According to PBEsol + Boltzmann transport with a constant mean free path, lanthanum ruthenium germanide (LaRuGe3) (space group I4mm, #107) (r²SCAN geometry) (remark: the same calculation in r2SCAN missed its lab check) has an apparent carrier density from the size of the mean Hall coefficient at 295 K of 10.1 ×10²² cm⁻³ and a Hall mobility at 295 K per nm of mean free path of 0.335 cm²/(V s).
According to r2SCAN + SOC + Boltzmann transport with a constant mean free path, β-copper monoselenide (structure optimized with r2SCAN, axes chosen so that c > b > a) (remark: the same calculation in r2SCAN missed its lab check; so anisotropic that a polycrystal's value can lie far from the mean) has an apparent carrier density from the size of the mean Hall coefficient at 295 K of 1.09 ×10²² cm⁻³ and a Hall mobility at 295 K per nm of mean free path of 2.34 cm²/(V s).
At the r2SCAN + SOC + Boltzmann transport with a constant mean free path level, the Nb-Rh compound NbRh3 (space group P63/mmc, #194) (r²SCAN geometry) (remark: the same calculation in r2SCAN missed its lab check; may not be converged) shows an apparent carrier density from the size of the mean Hall coefficient at 295 K of 4.96 ×10²² cm⁻³ and a Hall mobility at 295 K per nm of mean free path of 1.35 cm²/(V s).
At the HSE06 + Boltzmann transport with a constant mean free path level, Ta2AlC MAX phase (space group P63/mmc) (r2SCAN structure) (remark: the same calculation in r2SCAN missed its lab check; so anisotropic that a polycrystal's value can lie far from the mean) shows an apparent carrier density from the size of the mean Hall coefficient at 295 K of 1.88 ×10²² cm⁻³ and a Hall mobility at 295 K per nm of mean free path of 2.40 cm²/(V s).
At the HSE06 + Boltzmann transport with a constant mean free path level, the Nb-Ga compound Nb5Ga13 (space group Cmmm, #65) (r2SCAN cell and atomic positions, with b > a > c) (remark: the same calculation in r2SCAN missed its lab check; so anisotropic that a polycrystal's value can lie far from the mean) shows an apparent carrier density from the size of the mean Hall coefficient at 295 K of 0.780 ×10²² cm⁻³ and a Hall mobility at 295 K per nm of mean free path of 2.82 cm²/(V s).
At the r2SCAN + Boltzmann transport with a constant mean free path level, SrMg2Pd (space group Cmcm) (r2SCAN structure, axes a < c < b) (remark: this method missed its lab check; the bands' parts of the mean Hall coefficient nearly cancel, so unequal scattering could change even its sign; so anisotropic that a polycrystal's value can lie far from the mean) shows an apparent carrier density from the size of the mean Hall coefficient at 295 K of 4.53 ×10²² cm⁻³ and a Hall mobility at 295 K per nm of mean free path of 0.876 cm²/(V s).
According to r2SCAN + Boltzmann transport with a constant mean free path, YRh5 (space group P6/mmm) (r2SCAN structure) (remark: this method missed its lab check; the bands' parts of the mean Hall coefficient nearly cancel, so unequal scattering could change even its sign) has an apparent carrier density from the size of the mean Hall coefficient at 295 K of 8.17 ×10²² cm⁻³ and a Hall mobility at 295 K per nm of mean free path of 1.06 cm²/(V s).
According to PBEsol + Boltzmann transport with a constant mean free path, Zr2InN (space group P63/mmc) (r2SCAN structure) (remark: the same calculation in r2SCAN missed its lab check) has an apparent carrier density from the size of the mean Hall coefficient at 295 K of 1.40 ×10²² cm⁻³ and a Hall mobility at 295 K per nm of mean free path of 2.32 cm²/(V s).